{"formula": "KNaPb2Br6", "sg": "R3", "case": "+2.4% uniaxial strain along [1-100], other dimensions held", "xc": "PBEsol", "remark": "without LO-TO splitting", "top optical phonon [cm⁻¹]": 142}
{"formula": "LaPtSb", "sg": "#216", "xc": "HSEsol", "calculated band gap [eV]": 0.8}
{"formula": "Mg2Pb2SnS5", "sg": "#160", "case": "uniaxially strained by -1.2% along [0001]", "xc": "r2SCAN+rVV10+SOC", "volume [Å³ per atom]": 22}
{"formula": "HfWCu4", "sg": "#216", "xc": "HSE06", "remark": "doubtful", "shear modulus (Hill average) [GPa]": 70.79, "Young's modulus (Hill average) [GPa]": 184.0, "elastic constant C11 [GPa]": 250.5, "elastic constant C12 [GPa]": 104.5, "elastic constant C44 [GPa]": 69.35, "Poisson's ratio (Hill average)": 0.300}
{"formula": "K2CaBr4", "sg": "#12", "xc": "PBEsol", "shear modulus (Hill average) [GPa]": 8.23, "Young's modulus (Hill average) [GPa]": 20.74, "Poisson's ratio (Hill average)": 0.259, "longitudinal speed of sound in a polycrystal [km/s]": 2.828, "transverse speed of sound in a polycrystal [km/s]": 1.613, "elastic Debye temperature [K]": 166.7}
{"formula": "gamma′-Ni3Al", "case": "(110) biaxial strain, ε = +1.2%", "xc": "PBEsol", "volume [Å³ per atom]": 11}
{"formula": "LaNi4Ge", "sg": "#65", "xc": "HSE06", "remark": "without LO-TO splitting", "top optical phonon [cm⁻¹]": 285}
{"formula": "AsSAt", "sg": "#11", "xc": "r2SCAN", "remark": "without LO-TO splitting", "top optical phonon [cm⁻¹]": 345}